{"compound": "In2Ge2ScGaTe6", "space_group": "No. 5", "method": "GGA-PBEsol", "remark": "doubtful: the cell and its end members may not have kept one structure", "energy of mixing ΔE_mix (reference states: InGeGaTe3 and InGeScTe3, both in space group Imm2) [meV atom⁻¹]": -4.438}